Simulation summary

monoclinic Hf4Zr2CO2 (space group C2/m, monoclinic) by hybrid DFT (HSE06) -> B_0 177 GPa
monoclinic Ga6N3As2Sb (space group Cm, monoclinic), iron at the gallium position (site 4 of 6), 1 in every 18 substituted by DFT-PBEsol -> D(E) averaged from about 0.4 eV below to about 0.4 eV above E_F 0.147 states/eV per atom, near-E_F spin polarization -39.37 %, net spin magnetisation per cell 3.564 μB, maximum atom-resolved spin moment 2.837 μB
tetragonal Li3NbO4 (space group I4/mmm, tetragonal), (100) face, 4.1 Å slab by DFT-PBEsol -> surface energy σ 0.46 J m⁻²
monoclinic RbK2Tl3I6 (space group C2/m, monoclinic) by hybrid DFT (HSE06) -> CBM effective mass 0.42 m₀
orthorhombic Sr2RhPd3In4 (space group C222, orthorhombic), mercury at the indium position (site 2 of 3), 1 in every 12 substituted by mBEEF (remark: doubtful: it includes the strain energy of another functional's geometry) -> substitution energy 0.57 eV
hexagonal TiPdSi (space group P-62m, hexagonal), (10-10) face, 9.2 Å slab by hybrid DFT (HSE06) (remark: doubtful: it includes the strain energy of another functional's geometry) -> surface energy σ 2.13 J m⁻²
tetragonal YbNi4P2 (space group P4_2/mnm, tetragonal), neutral nickel vacancy, 28-atom supercell, referenced to the pure elements by hybrid DFT (HSE06) (remark: doubtful: it includes the strain energy of another functional's geometry) -> E_f 1.36 eV
trigonal EuMn2As2 (space group P-3m1, trigonal), neutral boron at an interstitial site, 30 atoms per supercell by DFT-PBEsol -> D(E) averaged from about 0.4 eV below to about 0.4 eV above E_F 1.492 states/eV per atom, net spin magnetisation per cell 0.000 μB, maximum atom-resolved spin moment 6.705 μB